HISS predicts that BaSrCaFeO6 (F-43m) has a largest spin moment on one atom of 2.720 μB.
DFT-r2SCAN predicts that an atomically thin sheet of Fe2Ga2S5 (P-3m1) (1 layer thick) (remark: not the ground state) has a largest spin moment on one atom of 3.565 μB.
DFT-r2SCAN predicts that Ge substituting for P in H6PNO4 (I-42d) (1 in 4) (remark: doubtful: the cell's symmetry or starting geometry may have kept it from a lower structure) has a largest spin moment on one atom of 0.210 μB.
DFT-PBEsol gives substitutional rhenium on the lutetium site in fergusonite LuNbO4 (C2/c) (1 in every 4 substituted) (remark: doubtful: two programs disagree under PBEsol) a largest spin moment on one atom of 1.147 μB.
DFT (LDA) gives Na2MnGeO4 (Pc) a largest spin moment on one atom of 4.709 μB.
PBEsol+SOC predicts that SrCuF4 (I4/mcm) has a largest spin moment on one atom of 0.690 μB and a largest orbital moment on one atom, in size of 0.040 μB.
DFT-HSE06 predicts that the (001) surface of LiFeSn2O6 (C2/c) (11.0 Å film) (remark: not the ground state; doubtful: the result may have an error that comes from the set-up or the analysis) has a largest spin moment on one atom of 4.117 μB.
DFT-r2SCAN gives NaCoF3 (Cmcm) a largest spin moment on one atom of 2.685 μB. Experiment gives NaCoF3 (Pnma) an ordered moment of 3.4 μB (for Co, 4.2 K).
DFT-r2SCAN gives CsRbRuCl4Br2 (I-4m2) a largest spin moment on one atom of 1.435 μB and an energy of mixing from Rb2RuCl4Br2 and Cs2RuCl4Br2 in the I4/mmm structure of 2.844 meV/atom.
DFT-PBEsol gives Cs6Ca6SeI17 (Cm) a largest spin moment on one atom of 0.615 μB.
DFT-PBEsol predicts that a (100)-oriented SrCrMn2F8 surface (Cmmm) (film thickness 10.5 Å) (remark: not the ground state) has a largest spin moment on one atom of 4.353 μB.
DFT-PBEsol gives YbNi4Cd (F-43m) a largest spin moment on one atom of 0.206 μB.